Calculated properties

According to r²SCAN, the CoNi2 (0001) surface (P63/mmc) has a work function of 4.77 eV. According to r²SCAN, the Cu2Hf (1 1 0) surface (I4/mmm) has a work function of 4.32 eV. According to r2SCAN+rVV10, the (111) surface of Ni2GeSe (Pmma) has a work function of 4.75 eV. According to r²SCAN, the FeIr2Mg (3 3 1) surface (Fm-3m) has a work function of 4.27 eV. According to r2SCAN+rVV10, the Au4Cu4K (0 1 0) surface (Cmmm) has a work function of 1.75 eV. According to r²SCAN, the (11-21) surface of Ra3SnO (P63/mmc) has a work function of 2.19 eV. At the r²SCAN level, the La2MnO4 (1 0 1) surface (I4/mmm) shows a work function of 2.93 eV. At the r2SCAN+rVV10 level, the CLa3Sn (3 1 0) surface (Pm-3m) shows a work function of 2.56 eV. According to r²SCAN, the Al2Ni3Si3 (1 0 1) surface (P4/nmm) (spin-unpolarized) has a work function of 4.83 eV. At the r²SCAN level, the (21-30) surface of Ta10Ge6Si (P-31m) shows a work function of 4.62 eV. According to r²SCAN, the CuIrNbNi4Te2 (1 0 0) surface (C2/m) (spin-unpolarized) has a work function of 4.14 eV. At the r²SCAN level, the AcNiRu (1 0 1) surface (Imma) shows a work function of 2.42 eV. At the r²SCAN level, the B4Ta3 (1 1 4) surface (Immm) shows a work function of 3.95 eV. According to r²SCAN, the Rh3Y (11-20) surface (R-3m) has a work function of 4.06 eV. At the r²SCAN level, the AsInS2Zr2 (0001) surface (P-3m1) shows a work function of 3.30 eV. According to r²SCAN, the (31-1) surface of HfAu9 (C2/m) has a work function of 4.99 eV.